| Compound | Symmetry | Method | Result |
|---|---|---|---|
| Y-Rh-In compound YRh2In | No. 225 | r2SCAN | ⟨q_Bader⟩(Y) 1.65 e; ⟨q_Bader⟩(Rh) -0.99 e; ⟨q_Bader⟩(In) 0.34 e |
| Pd-Zn-In compound PdZn2In | No. 63 | r2SCAN | ⟨q_Bader⟩(Pd) -0.78 e; ⟨q_Bader⟩(Zn) 0.18 e; ⟨q_Bader⟩(In) 0.42 e |
| ordered Sb2Se1.5S1.5 | No. 11 | r2SCAN+rVV10 | ⟨q_Bader⟩(Sb) 1.15 e; ⟨q_Bader⟩(Se) -0.66 e; ⟨q_Bader⟩(S) -0.87 e |
| Ge2SbSe3 | No. 11 | r2SCAN+rVV10 | ⟨q_Bader⟩(Ge) 0.59 e; ⟨q_Bader⟩(Sb) 0.58 e; ⟨q_Bader⟩(Se) -0.59 e |